Crystal & Symmetry & System & Theory & Remark & top zone-centre optical mode [cm-1] & experimental value \\
\hline
Al$_{2}$Ru & I4/mmm & - & DFT-PBEsol & without LO-TO splitting & 447 & - \\
RuO$_{2}$ & P4$_{2}$/mnm & (110) plane strained biaxially by +3%, remaining dimensions unchanged & SevenNet-l3i5 (machine-learned potential) & without LO-TO splitting & 533 & unstrained RuO2 (rutile, P42/mnm): highest zone-centre phonon = 716 cm⁻¹ (single crystal, B2g, highest of Raman-active modes only, Raman scattering) \\
Co2Ni4In2BC & I4/mmm & on the lattice of Ir2Ni4In2BC & DFT (r2SCAN) & without LO-TO splitting & 626 & - \\
AuPtSr$_{2}$ & P4/mmm & - & DFT-PBEsol & without LO-TO splitting & 161 & - \\
GaIn$_{2}$Y$_{2}$N$_{5}$ & R$\bar{3}$m & - & hybrid DFT (HSE06) & without LO-TO splitting & 616 & - \\
D019 InTi$_{3}$ & P6$_{3}$/mmc & - & DFT (r2SCAN) & without LO-TO splitting & 270 & - \\
AlB2-type HfB$_{2}$ & - & (10$\bar{1}$0) plane strained biaxially by +2.25%, remaining dimensions unchanged & DFT (r2SCAN) & without LO-TO splitting & 804 & - \\
Cu$_{4}$Ca$_{4}$SbAs$_{3}$ & I4mm & under 5 GPa pressure & DFT (r2SCAN) & without LO-TO splitting & 252 & - \\
In$_{7}$P$_{2}$As$_{5}$ & R3m & - & DFT-PBEsol & without LO-TO splitting & 314 & - \\
Ga4AlPSb4 & R3m & - & DFT (r2SCAN) & without LO-TO splitting & 348 & - \\
GaAgSrCa & F$\bar{4}$3m & - & DFT-PBEsol & without LO-TO splitting & 162 & - \\
TaTi3Si2Ge2 & Pmmm & - & MACE-MPA-0 (machine-learned potential) & without LO-TO splitting & 330 & - \\
NbLu$_{3}$O$_{7}$ & Cmcm & - & hybrid DFT (HSE06) & without LO-TO splitting & 945 & - \\
PdPtSi$_{4}$ & P4/mmm & - & DFT-PBEsol & without LO-TO splitting & 382 & - \\
Sr$_{2}$Se$_{3}$ & I4$_{1}$md & - & DFT (LDA) & without LO-TO splitting & 212 & - \\
Sr2SiO4 & I4/mmm & - & PBEsol+D3 & without LO-TO splitting & 646 & - \\